With LDA, we obtain for WMoRuNi (Pmmm, no. 47) a mean density of states in a window of roughly ±0.2 eV centred on E_F of 0.602 states/eV per atom and a mean magnitude of the group velocity on the Fermi surface of 4.926 10⁵ m/s.